formula	symmetry	case	method	remark	result
a regular Zn-O bond near the interface of amorphous HfO2 on amorphous InGaZn4O7	-	0.2 Å into the amorphous HfO2 from interface 1, total charge 0, reaction: Zn-O + H2 → Zn-H + H-O	RPBE	one path at one site in one model; an end point may not be fully relaxed; the reactants have a lower arrangement; not checked against measurements	forward reaction barrier 0.34 eV; E_FS − E_IS -0.67 eV
beta-silicon nitride	-	H at an interstitial site (H_i), total magnetization (μB): 0 for q = +1, 1 for q = 0, metastable minimum for q = +1	DD-r2SCAN	a lower electronic state was found; one charge is never the lowest (negative U); one vibration describes it poorly; from an extrapolated curve; such values missed their lab check	Huang–Rhys factor for lattice relaxation after the charge-state change +1 → 0, evaluated in charge state 0 40
gas-phase reaction HfCl4 + Si(OH)2(OSiH3)2 → Hf(OSi(OH)(OSiH3)2)Cl3 + HCl	-	second reactant: a molecular model of a geminal silanol; surface modeled: silica	ωB97M-V//ωB97X-D3(BJ)	another of the model's groups binds in the highest saddle, which may lie too low	Eckart-barrier tunneling enhancement factor at the highest saddle point at 100 °C 1; Eckart-barrier tunneling enhancement factor at the highest saddle point at 200 °C 1; Eckart-barrier tunneling enhancement factor at the highest saddle point at 300 °C 1; Eckart-barrier tunneling enhancement factor at the highest saddle point at 400 °C 1
loss of one Br atom from adsorbed MoBr2 to the Mo(111) surface, leaving MoBr* and Br*	-	-	r2SCAN+rVV10//rev-vdW-DF2	the same calculation in rev-vdW-DF2 missed its lab check; the saddle is mainly another motion than the bond's breaking	E_TS − E_IS, with the adsorbed reactant as initial state 0.18 eV
gas-phase dissociative ionization e⁻ + TaCl2(NMe2) → TaCl2⁺ + NMe2 + 2 e⁻	-	-	CCSD(T)//ωB97X-D3(BJ)	not checked against measurements; a ground state's spin is unsure	thermodynamic threshold energy at 0 K 11.92 eV
ZrCl4 on an otherwise clean Ni(111) surface	-	molecular adsorption, coverage 1.20 nm⁻²	rev-vdW-DF2	the same calculation in r2SCAN+rVV10 missed its lab check	adsorption energy, defined as E(adsorbate/surface) − E(surface) − E(free adsorbate) -1.95 eV
gallium oxide	No. 12	cleavage along the (001) plane, β-gallia structure, a > c > b, β = 104°, cleavage between two adjacent oxygen planes separated by 0.71 Å	DFT-r2SCAN	not checked against measurements; may depend on the slab's thickness	relaxed work of separation W_sep in the 1×1 surface cell (both surfaces combined) 2.72 J m⁻²
amorphous gallium zinc oxide with an atomic Ga:Zn ratio of 1:5	-	O atom (bonded to 1 Ga and 3 Zn; 2.86 Å from the defect) at interstitial H (charge +1; as a hydroxyl; nearest metals Zn at 2.4 Å, Zn at 2.6 Å, Zn at 2.6 Å, Zn at 3.0 Å and Ga at 3.0 Å)	HSE06 on r2SCAN geometries	such values missed their lab check; a learned potential made the glass	¹⁷O quadrupolar coupling constant C_Q -3.93 MHz
gas-phase reaction Ga(iPr-amd) + H2O → Ga(OH) + HiPr-amd	-	iPr-amd: N,N'-diisopropylacetamidinato	transition-state theory on CCSD(T)//PBE0-D3(BJ)	not checked against measurements; the saddle lies below the separated products; the reactants first form a complex; the barrier from the reactants' complex may be much higher	log10 of the pseudo-first-order rate constant in s⁻¹ at 100 Pa of co-reactant and 200 °C 2.4; log10 of the pseudo-first-order rate constant in s⁻¹ at 100 Pa of co-reactant and 300 °C 2.2; log10 of the pseudo-first-order rate constant in s⁻¹ at 100 Pa of co-reactant and 400 °C 2.1
zinc-blende aluminum arsenide	No. 216	Ta dopant on an Al site (Ta_Al), neutral charge state, spin magnetic moment 2 μ_B	r2SCAN + T-matrix and Boltzmann transport	this method missed its lab check; leaves out scattering by the defect's spin or reorientation	300 K lattice thermal conductivity at a defect density of 1E17 cm-3 99.8 W/mK; 300 K lattice thermal conductivity at a defect density of 1E18 cm-3 94.1 W/mK; lattice thermal conductivity at 300 K for a defect concentration of 1 × 10¹⁹ cm⁻³ 69.5 W/mK; phononic thermal conductivity at 300 K with 1 × 10²⁰ defects per cubic centimeter 30.7 W/mK; κ_lat(300 K) at a defect concentration of 1×10²¹ cm⁻³ 10.1 W/mK
Hf0.5Zr0.5O2:Ge (Pca2₁, Ge on 6.25% of cation sites)	-	(111) film, 0% biaxial strain, Hf15Zr15Ge2O64 SQS cell, single domain, axis 1 = long axis, axis 3 ∥ P (fluorite reference)	r2SCAN+rVV10	not checked against measurements	piezoelectric coefficient e33 -1.85 C m⁻²; piezoelectric coefficient e31 -2.48 C m⁻²; piezoelectric coefficient e32 -1.90 C m⁻²; piezoelectric coefficient e15 -0.46 C m⁻²; piezoelectric coefficient e24 0.79 C m⁻²
clean α-Al2O3(0001)	-	ligand transfer O* + NbCl5 → O-NbCl4* + Cl*, which hands Cl to a top Al atom (originally bonded to 3 O), 1.37 nm² slab cell	ωB97M-V//r2SCAN+rVV10	not checked against measurements	reactant adsorption energy before reaction (negative means binding) -3.13 eV; energy of reaction, separated reactants to product -3.69 eV; ΔE_rxn (separated reactants → product, most favourable site found) -4.18 eV